{"formula": "Y₄PtAu₃", "sg": "#25", "xc": "r2SCAN", "ħω_p [eV]": 3.91, "square root of the mean-square Fermi velocity [×10⁵ m/s]": 4.61, "λ × ρ_0 [×10⁻¹⁶ Ω m²]": 16.0, "min. plasma freq. [eV]": 3.07, "largest intraband plasma frequency [eV]": 4.37, "ρλ product along the best axis [×10⁻¹⁶ Ω m²]": 12.9}
{"formula": "ScHf₂Ni₉", "sg": "#166", "xc": "r2SCAN", "ħω_p [eV]": 2.69, "square root of the mean-square Fermi velocity [×10⁵ m/s]": 2.02, "λ × ρ_0 [×10⁻¹⁶ Ω m²]": 16.2, "min. plasma freq. [eV]": 2.45, "largest intraband plasma frequency [eV]": 2.80, "ρλ product along the best axis [×10⁻¹⁶ Ω m²]": 15.1}